We ran LDA on NiCuAl2 (space group P4/mmm, no. 123) and found that its Debye temperature from elastic constants is 523.2 K.